At the r²SCAN on r²SCAN+rVV10 geometries level, an F atom (bonded to S, and to Hf of the surface) of intact adsorbed SF6 on hydroxyl-covered monoclinic HfO₂(1̄11) with OH densities of 2.3 nm⁻² (terminal) and 2.3 nm⁻² (bridging) (θ = 0.76 nm⁻²) (remark: less sure, as electrons probably drifted into a level that the hole pulls down) shows a Bader charge of F (with the core hole, counting its charge) of 0.02 e and an adsorbate's gain of Bader electrons with the core hole (which overstates the charge transfer) of 0.09.